Computed values

Calculations on a neutral H_i center in bromine monochloride (BrCl) (Cmcm, orthorhombic) (32-atom supercell) with rev-vdW-DF2 yield a net spin moment of the cell of 1 μB and a largest spin moment on one atom of 0.216 μB.
Calculations on a Ge_Al center (next to 6 Al, 4 Cu and 4 Rh) in RhCu2Al3 (P4/mmm, tetragonal) (1-in-12 replacement) with optB86b-vdW (remark: doubtful: it includes the strain energy of another functional's geometry) yield a substitution energy of 1.41 eV.
Calculations on V2CuGa (P21/m, monoclinic) with PET-OMat-S (machine-learned potential) yield a volume of 13.5 Å³/atom.
Calculations on a neutral V_Si center (site 3 of 3) in a sheet of silicon arsenide (SiAs) (36-atom supercell) with WC yield an ionization energy of 5.10 eV.
With r²SCAN+D3(BJ)-ATM, we obtain for the (110) facet of NaTaN2 (I-42d, tetragonal) (7.5 Å thick) an electron affinity of 2.66 eV.
Calculations on BaZn2Al5 (Immm, orthorhombic) with HSE06 yield a density of states within about 0.2 eV of the Fermi level of 0.229 states/eV per atom.
Calculations on a (110) film of Ir2Co2NiAl5 (film thickness ca. 8 Å, Miller indices {101} in the underlying tetragonal lattice, Si substitution at the outermost Al positions) with LDA yield a work function of 4.63 eV.
Calculations on a (10-10) film of Ca3Mg3In2Ga (film thickness ~14 Å, plane indexed on the ordered lattice) with r2SCAN (remark: doubtful) yield a density of states within about 0.2 eV of the Fermi level of 0.537 states/eV per atom.